Calculated properties

rev-vdW-DF2 run on ZnBe2I4Br2 in Ibam finished: magnetic moment = 0.00 μ_B/atom
an independent-particle absorption spectrum (r²SCAN+rVV10, shifted to HSE06's gap) run on CsAuS in Cmcm finished: birefringence value (Δn) at λ = 589 nm = 0.416, refractive index at a wavelength of 589 nm = 2.24, calculated absorption onset offset E_onset − E_g = 0.30 eV
DFT-HSE06 run on K₂ZnI₄ in P2₁, #4 finished: calculated smallest direct gap = 4.31 eV
r²SCAN+rVV10 run on Bi₄O₇ in P2₁, #4 finished: magnetic moment = 0.00 μ_B/atom